HCO adsorbed on Ir(211) precovered with 9.1 CO per nm², 1.09 nm² cell; rev-vdW-DF2 (remark: this method missed its lab check on clean surfaces); reaction energy to form it from the gases CH₄, H₂O and H₂ 1.52 eV; shift in adsorption energy vs. the clean surface (positive if weaker) 0.87 eV
N substituting for O near the a-Al₂O₃/a-InGa₃Zn₂O₈ interface, 2.5 Å into the amorphous InGa3Zn2O8 from interface 1, at a site bonded to 2 Ga + 2 Zn, Fermi level at the VBM of amorphous InGa3Zn2O8, against N2 molecules and O2 molecules; HSE06 (remark: one site in one model; not checked against measurements); formation energy, charge state 0 4.65 eV; formation energy, charge state -1 6.30 eV
interstitial H near the interface of SiO₂ on the polar faces of Al₀.₂₅Ga₀.₇₅N, 3.6 Å into the amorphous SiO2 from interface 1, the metal face, (0001), of Al0.25Ga0.75N against SiO2, bonded to 1 O at charge +1, bonded to 1 Si at charge -1, Fermi level at the VBM of Al0.25Ga0.75N, against H2 molecules; HISS (remark: one site in one model; its depth differs with its charge; not checked against measurements); formation energy, charge state +1 -2.74 eV
an O vacancy near the interface of Al2SiO5 on GaN(0001), 3.7 Å into the amorphous Al2SiO5 from interface 2, the N face, (000-1), of GaN against Al2SiO5, at a site bonded to 1 Al + 1 Si, Fermi level at the VBM of GaN, against O2 molecules; HSE06 (remark: one site in one model; includes a wider rearrangement of the stack; not converged with the cell's size; not checked against measurements); formation energy, charge state 0 4.98 eV
oxygen interstitial (O_i) in amorphous In-Zn oxide with In:Zn = 1:2, averaged over sites, EF = CBM, ½O₂ reference; HSE06 (remark: a learned potential made the glass; not checked against measurements, and a related check on crystals missed); formation energy of the defect in the -2 charge state -0.65 eV
SiH₃ on Ni/Si-terminated NiSi(111) with 2.6 preadsorbed PF₃ per nm², A = 1.16 nm²; RPBE//rev-vdW-DF2 (remark: the same calculation in rev-vdW-DF2 missed its lab check on clean surfaces); formation energy referenced to gas-phase SiH₄ and H₂ -0.32 eV; shift in adsorption energy vs. the clean surface (positive if weaker) 0.21 eV
a-InGaZnO₄ with interstitial O, at a site where it rests at charge 0 as a peroxide ion, with O bonded to Ga at 2.05 Å, and O bonded to In at 2.15 Å, In at 2.21 Å, In at 2.65 Å, Fermi level at the conduction band minimum, against ½O2; HSE06 (remark: a learned potential made the glass; not checked against measurements, and a related check on crystals missed; one site in one model; includes a lasting rearrangement of the glass); formation energy of the defect in the -2 charge state -0.51 eV
SiHC(CH₃)(NCH₃)₂_ads on nickel (111); r2SCAN+rVV10//rev-vdW-DF2 (remark: the same calculation in rev-vdW-DF2 missed its lab check; some starts fell apart, so it may be short-lived); formation energy ΔEf with respect to gaseous CH₄, NH₃, SiH₄ and H₂ 3.79 eV